DFT results

[r²SCAN] N2 Si1 Zn1 (I-42d): mean longitudinal polar phonon = 94 meV
[r2SCAN+U] Co1 F6 Mg1 Ni1 (P-31c), at 600 K: lattice thermal conductivity = 4.0 W/(m K), isotopically pure lattice thermal conductivity = 4.0 W/(m K), lattice thermal conductivity in 100 nm grains = 3.4 W/(m K), lattice thermal diffusivity = 1.1 mm²/s, isochoric heat capacity = 3.60 MJ/(m³ K), heat capacity weighted anharmonic linewidth percent of frequency = 3.7
[r²SCAN] B1 Na1 O4 Si1 (P6_3): strongest infrared line = 967 cm-1, strongest infrared line's intensity = 1535 km/mol, total infrared intensity = 5740 km/mol, highest polar longitudinal frequency = 1178 cm-1
[r2SCAN + spin-orbit coupling] Ge1 Pt1 S3 (C2/m), electron transport: highest power factor over relaxation time (with a coefficient of at least 100 microvolt per K, 300 K) = 2.5 ×10¹⁰ W/(m K² s), highest power factor over relaxation time (with a coefficient of at least 100 microvolt per K, 600 K) = 7.7 ×10¹⁰ W/(m K² s)
[HSE06 + spin-orbit coupling] S1 Sn1 (Cmcm): undoped Seebeck coefficient with scattering by density of states (900 K) = -652 μV/K
[r²SCAN] Ba3 In2 O11 Zn5 (F-43m), at 300 K: frequency below which heat is carried (50%) = 43 cm-1, frequency below which heat is carried (90%) = 86 cm-1
[r2SCAN+rVV10] ordered W0.25Mo0.75S2 (P-6m2), at 600 K: median free path (heat carriers) = 100 nm, median speed (heat carriers) = 3.4 km/s, median lifetime (heat carriers) = 21 ps
[r2SCAN+rVV10] Ba2 Ga1 S5 Sc1 (Cmc2_1), at 600 K: frequency below which heat is carried in 100 nm grains (50%) = 52 cm-1, frequency below which heat is carried in 100 nm grains (90%) = 161 cm-1
[r2SCAN+rVV10 and r2SCAN] Au2 K2 S4 Sn1 (P-1): electron Frohlich coupling = 2.01, electron polaron binding = 35 meV, electron polaron mass = 0.70 m_e, hole Frohlich coupling = 3.05, hole polaron binding = 56 meV, hole polaron mass = 2.4 m_e
[r²SCAN] H2 Ni2 Th1 (P6/mmm): plasma energy = 5.3 eV, root mean square Fermi speed = 0.53 ×10⁶ m/s, states of both spins at Fermi level = 0.44 per eV per atom, electron phonon coupling lambda = 0.52, transport electron phonon coupling = 0.52, phonon energy below which half of the transport coupling lies = 13 meV
[r²SCAN] Al4 Ba1 Bi2 O12 (I4/m), at 300 K: lattice thermal conductivity within one 100 nm grain (a) = 3.0 W/(m K), lattice thermal conductivity within one 100 nm grain (b) = 3.0 W/(m K), lattice thermal conductivity within one 100 nm grain (c) = 4.0 W/(m K)
[r²SCAN] PtSO4 (P42/m), at 600 K: lattice thermal conductivity (a) = 7.9 W/(m K), lattice thermal conductivity (b) = 7.9 W/(m K), lattice thermal conductivity (c) = 11 W/(m K)